low-cristobalite SiO$_2$(101) (single-silanol coverage: 4.9 nm⁻²), band of the Si-O stretch of OH bonded to Si (mixed with the bend of OH bonded to Si; motion of the slab's own bonds; the lower in wavenumber of 2 such; one mode per cell) at the reacting site before the step O-MoCl4* + H2O → O-MoCl3(OH)* + HCl (earlier: MoCl5 binds at O-H and loses Cl as HCl), cell area 1.6 nm² by r²SCAN+rVV10 => mean bond distance of the stretching bonds 1.628 Å, Cartesian interatomic force constant along the bond 26.4 eV/Å², contribution of the assigned motion to the band 58 %